At the PBEsol level, the Cu(100) surface at 1/4 monolayer oxygen coverage (remark: the added element's arrangement is assumed) shows a work function φ of 5.1 eV.
According to r2SCAN on r2SCAN+rVV10 geometries, a vacant O site at the 180° domain wall lying in the (010) plane of the polar o-phase (Pca2₁) of HfO$_2$ (locally Pbca, tetragonal mode reversed, no shift of the polar layers, q = +2, 3-coordinate O site, defect at (0.25, 0.75, 0.25) in the nonpolar parent cell, 106 Å² of wall per defect) (remark: not checked against measurements; uncorrected for its images' field, which can attract the wall) has an energy of attraction between the defect and the domain wall (negative if they repel) of -0.002 eV and an abs(ΔE) between the two domains of 0.001 eV.
At the r2SCAN level, a Ga atom (neighbours O at 1.88, 1.91, 1.95, 1.99 and 2.17 Å; nearest metal Zn at 3.07 Å; 4.42 Å from the defect) at an O vacancy (charge +1; the missing O was bonded to 3 In and 1 Ga; nearest metals In at 2.1 Å, In at 2.2 Å, In at 2.3 Å, Ga at 2.3 Å and Ga at 3.3 Å) in amorphous form of InGaZnO$_4$ (remark: not checked against measurements; a learned potential made the glass; it may ionize in a larger cell; this method's Ga and In couplings were 30 to 70% too small in two measured radicals; the isotropic part lacks core polarization; this form is never the stable one in HSE06) shows an a$_{iso}$ for ⁶⁹Ga of 97.0 MHz, a ⁶⁹Ga principal HFCC (smallest in magnitude) of 94.0 MHz, an intermediate-magnitude principal value of the ⁶⁹Ga hyperfine tensor of 94.0 MHz and a largest-magnitude principal component of the gallium-69 hyperfine interaction of 102 MHz.
At the PBEsol + Landauer transport level, the hydrogen-containing 52.2° asymmetric Σ75 boundary with GB planes (3 $\bar{4}$ 0) and (2 $\bar{1}$1 10) in bcc molybdenum (lowest arrangement found, 5.37 solute atoms per nm²) (remark: the same calculation in r2SCAN missed its lab check on pure metals' clean boundaries; a lower structure may exist) shows a Δγ$_{GB}$ (specific resistance change from the clean GB) of 0.062 fΩ m², an AR of 0.969 fΩ m², a mean electron reflection probability for incidence from the (3 $\bar{4}$ 0) grain of 54.4 %, a mean electron reflection probability for incidence from the (2 $\bar{1}$1 10) grain of 53.7 % and a G/A (Landauer) of 0.5583 ×10¹⁵ S/m².
At the r2SCAN level, F on O's site next to interstitial H in MgO in Fm-3m (charge 0, atom: F with 3 Mg at 1.89 Å, part of the defect) shows a ground-state q$_{Bader}$(F) of -0.91 e.
According to DD-r2SCAN, an O-on-C substitution complexed with a missing Si atom (O$_{\mathrm{C}}$–v$_{\mathrm{Si}}$) in 4H-SiC (hk configuration, C(h) and Si(k) sites, total magnetic moment 1 μ_B for q = +1 and 2 μ_B for q = 0) (remark: may be a broken-symmetry spin state; such values missed their lab check) has an E$_{em}$ for electron capture at q = +1 (vertical, if radiative) of 1.99 eV, a vertical excitation energy from the defect level to the CBM, initial charge state 0 of 2.55 eV, a vertical luminescence energy for valence-band hole capture, initial defect charge 0 of 0.95 eV and a vertical optical transition energy for hole ionization at q = +1 of 1.51 eV.
According to transition-state theory on HSE06-D3(BJ)//r2SCAN+rVV10, the etch step (*O)2SiF2 + HF(g) → (*O)SiF3 + *OH (HF breaking the Si-O back bond, with a neighbouring group of the surface as the proton's relay; once the site has reacted with 1 HF) on non-crystalline SiO$_2$ with free OH at an areal density of 1.4 nm⁻² (reacting Si: initial d(Si-F) = 1.58, 1.58 Å, d(Si-O) = 1.59, 1.60 Å, 1.60 Å bond broken, 1.45 nm² supercell) (remark: r2SCAN+rVV10 missed its lab check on barriers; one patch of a glass that a learned potential made; one site of one small amorphous model; other bonds change too; the surface is metastable, as it has a lower form) has a log₁₀ of the barrier-crossing rate (s⁻¹ per free site) from the gas phase at 25 °C and 1 Torr of -13.7, a log₁₀ of the barrier-crossing rate (s⁻¹ per free site) from the gas phase at 250 °C and 1 Torr of -6.5, a log₁₀ of the barrier-crossing rate (s⁻¹ per free site) from the gas phase at 600 °C and 1 Torr of -2.5, a log10 k (k in s⁻¹, reaction from the adsorbed state, 25 °C) of -10.0, a log10 k (k in s⁻¹, reaction from the adsorbed state, 250 °C) of -0.3 and a log10 k (k in s⁻¹, reaction from the adsorbed state, 600 °C) of 4.9.
At the vdW-DF2 level, SiH3(NiPr2) adsorbed on bare θ-TaN(0001), ending in Ta (coverage 1.12 per nm², intact) (remark: the same calculation in r2SCAN+rVV10 missed its lab check; the surface is metastable, as it has a lower form; at best metastable, as a reacted form is lower in r2SCAN+rVV10) shows a binding energy to the surface (negative if bound) of -1.88 eV.
According to r2SCAN, an In atom (bonded to 5 O and 1 H; to 5 O without the defect; 1.87 Å from the defect) at interstitial H (charge -1; as H on metal; nearest metals In at 1.9 Å, In at 1.9 Å, In at 2.7 Å, In at 2.7 Å and In at 3.4 Å) in amorphous In2O3 (remark: such values missed their lab check, which had only other elements; a learned potential made the glass; usually not the lowest form at this charge; includes a lasting rearrangement of the glass) has a nuclear quadrupole interaction constant C_Q(¹¹⁵In) of 152 MHz and a η (EFG) of 0.45.
At the LDA level, tetragonal (P42/nmc) ZrO$_2$ doped with 6.25 at.% Ti (cation basis) (polar-phase (111) in-plane lattice, ε$_∥$ = -2%, this phase in its lowest-energy epitaxial orientation, single quasirandom Zr$_{30}$Ti$_2$O$_{64}$ supercell) (remark: not checked against measurements) shows a pseudocubic lattice parameter, shortest axis of 5.009 Å, an intermediate-length cell edge in the pseudocubic setting of 5.015 Å and a pseudocubic long-axis length of 5.130 Å.
According to rev-vdW-DF2, the band of the Si-H stretch of SiH bonded to Ge and two Si (one mode per cell) at the reacting site before the step SiH2Cl2(g) → SiH2Cl* + Cl* (at two bonded surface atoms (bare Ge and bare Ge)) on otherwise hydrogen-terminated Si(110) surface (simulation cell of 1.3 nm²) (remark: not checked against measurements) has an infrared band strength per cell for out-of-plane polarisation of 6.2 km/mol.
According to PBEsol + Landauer transport, a symmetric Σ7 (321)[$\bar{1}$11] tilt grain boundary in RuAl (CsCl structure) decorated with Si on Al sites (1.0 solute atoms/nm²) (remark: the same calculation in r2SCAN missed its lab check on pure metals' clean boundaries; may not be converged) has a Δγ$_{GB}$ (specific resistance change from the clean GB) of -0.020 fΩ m², an AR of 1.05 fΩ m², a R̄ of 59.0 % and a G/A (Landauer) of 0.5613 ×10¹⁵ S/m².
At the PBE0-D3(BJ) level, the gas-phase reaction SnMe3Et → SnMe3 + Et shows a reaction enthalpy for bond cleavage at 298 K of 262.4 kJ/mol and a molar reaction entropy Δ_rS_m at 298 K and 1 bar of 180 J/(mol K).
According to transition-state theory on r2SCAN+rVV10, tetrakis(tert-butoxo)hafnium adsorbed on a full inhibitor layer of trimethoxy(propyl)silane (bound by Si(nPr)(OMe)3 → SiC6H15O3* + ½ H2; 1.9 per nm²), less one molecule per cell, on pristine Ru(0001) (surface cell area 1.57 nm², p = 10 Pa) (remark: not checked against measurements; with estimated vibrations) has a log10(equilibrium coverage) of the molecularly adsorbed species at 250 °C, as a fraction of sites and with reactions neglected of -5.8.
According to ωB97M-V//PBE0-D3(BJ), the gas-phase reaction SiH(CH3)3 → Si(CH3)2 + CH4 (remark: this method missed its lab check on main-group barriers) has an Eyring activation enthalpy at 298 K (single step) of 317.6 kJ/mol.
At the PBEsol level, wurtzite GaN alloyed with Sc at 16.7% of the cation sites ((0001) film, biaxial strain ε = -2%, one Ga$_{40}$Sc$_8$N$_{48}$ quasirandom cell, no domain walls) (remark: not checked against measurements) shows a piezoelectric tensor component e$_{33}$ of 0.72 C/m², a piezoelectric tensor component e$_{31}$ of -0.61 C/m², a piezoelectric tensor component e$_{15}$ of -0.40 C/m² and a piezoelectric stress constant e$_{31}$,f of a clamped thin film of -0.86 C/m².